Cu2 Ir1 Mg6 in P-3m1 by DFT-r2SCAN → density 5.036 g/cm³, mean distance to the nearest neighbour 2.672 Å, lattice constant a 4.557 Å, lattice constant c 8.526 Å, mean distance from the Cu site to its 14 nearest neighbours 2.982 Å
As2 Ga1 In1 in Cm by SG4 (remark: without LO-TO splitting) → highest zone-center phonon frequency 249 cm-1
Ag1 Br6 Cs2 P1 in Fm-3m by DFT-PBEsol (remark: without LO-TO splitting) → highest zone-center phonon frequency 220 cm-1
Hf1 In1 Li1 Pd1 in F-43m by DFT-HSE06 → computed band gap 0.81 eV
La2CaAl in P4mm by DFT-HSE06 → mean Fermi velocity 2.636 10⁵ m/s, shear modulus (Hill average) 20.97 GPa, Young's modulus (Hill average) 50.89 GPa, elastic constant C11 57.89 GPa, elastic constant C12 9.37 GPa, elastic constant C13 21.20 GPa
Cl2 F4 K1 Rb1 Ti1 in Cm by DFT (LDA) (remark: doubtful) → hole mass (harmonic mean over directions) 2.959 m_e
Au1 C1 N1 S1 in R3m by rev-vdW-DF2 → mean electron effective mass 0.49 m_e
NbNi in P21/m by DFT-PBEsol → volume 13.8 Å³/atom
Al1 In4 P5 in R3m by DFT-r2SCAN → volume 24.7 Å³/atom
Ag5 Cu1 in Pmmm by DFT-PBEsol (remark: without LO-TO splitting) → highest zone-center phonon frequency 186 cm-1
Cs2 Ge1 P2 in Ibam, -1.2% biaxial strain in the (100) plane by HSEsol+SOC → computed smallest direct gap 2.365 eV, energy relative to the unstrained cell 1.789 meV/atom, mean in-plane stress, positive in tension -0.729 GPa
Co4 Ni5 in I4/mmm by EAM (force field) → lowest optical phonon at the zone centre (negative if imaginary) 170.9 cm⁻¹